Crystal	Space group	System	Method	Computed widest gap near the Fermi level [eV]	Computed gap between filled and empty levels [eV]	Net spin moment of the cell [μB]	Largest spin moment on one atom [μB]
Ba2TiO4	No. 14	Sc_Ba defect (6-fold site), 1 in 8	hybrid DFT (HSE06)	3.928	1.436	1	0.426